Calculated properties

PET-OMat-S (machine-learned potential) predicts that Ca5S4Se (C2/m, #12) has a bulk modulus B_0 of 52 GPa.
DFT-r2SCAN predicts that intermetallic Ru2RhCo4Ni (P4/mmm, #123) (remark: doubtful) has a bulk modulus B_0 of 204 GPa.
DFT-PBEsol gives MgTaAg6 (P4/mmm) a bulk modulus B_0 of 116 GPa.
DFT-r2SCAN predicts that Ti2Pd2GeSi (Pmc21) has a bulk modulus B_0 of 170 GPa.
PET-OMat-S (machine-learned potential) gives CsRbSrH4 (cesium rubidium strontium hydride) (Cmcm, #63) a bulk modulus B_0 of 15 GPa.
PET-OMat-S (machine-learned potential) predicts that intermetallic GaFe (Pm-3m, #221) has a bulk modulus B_0 of 165 GPa.
PET-OMat-S (machine-learned potential) gives wurtzite-stannite Cu2ZnGeSe4 a bulk modulus B_0 of 59 GPa.
MACE-MPA-0 (machine-learned potential) gives intermetallic Sc3Pd2Zn3Ga (P-6, #174) a bulk modulus B_0 of 84 GPa.
SevenNet-0 (machine-learned potential) gives HfSTe (F-43m) a bulk modulus B_0 of 29 GPa.
optB88-vdW gives ReSTe (P63mc, #186) a bulk modulus B_0 of 48 GPa.
DFT (LDA) predicts that Tl2S (P-3m1) (remark: doubtful: it relaxed to a cell whose proportions differ from the given one's by over 8%) has a bulk modulus B_0 of 28 GPa.
DFT-PBEsol predicts that ZrNb2N (zirconium niobium nitride) (P4/nmm, #129) has a bulk modulus B_0 of 205 GPa.
DFT-r2SCAN predicts that SrIrCo (Imma) has a bulk modulus B_0 of 102 GPa.
SevenNet-0 (machine-learned potential) predicts that Hg2Zn3Se3Te2 (R3m, #160) has a bulk modulus B_0 of 43 GPa.
GFN1-xTB (tight binding) predicts that B2AsP (P-4m2, #115) has a bulk modulus B_0 of 160 GPa.
DFT-PBEsol predicts that intermetallic VCuZn2 (P4/mmm, #123) (remark: not the ground state) has a bulk modulus B_0 of 130 GPa.
DFT-PBEsol gives BaZn2Si (barium zinc silicide) (Cmcm, #63) a bulk modulus B_0 of 51 GPa.
DFT-r2SCAN predicts that intermetallic CoRu2 (Cmcm, #63) has a bulk modulus B_0 of 313 GPa.
DFT-r2SCAN gives intermetallic Au3Li7 (C2/m, #12) (in the Au3Ag7 lattice) a bulk modulus B_0 of 20 GPa.
PET-OMat-S (machine-learned potential) predicts that MoCo3NiSi7 (Pmm2) has a bulk modulus B_0 of 163 GPa.
SevenNet-l3i5 (machine-learned potential) gives intermetallic AuAg4 (Immm, #71) a bulk modulus B_0 of 103 GPa.
PET-MAD-S 1.6 (machine-learned potential) predicts that Ga5N2PAs2 (Imm2, #44) has a bulk modulus B_0 of 96 GPa.
PET-OMat-S (machine-learned potential) gives ZrTi3Pd4In2Sb2 (C2) a bulk modulus B_0 of 115 GPa.
optPBE-vdW predicts that intermetallic Ir5Ag (P4/mmm, #123) (in the Ir5Cu lattice) has a bulk modulus B_0 of 353 GPa.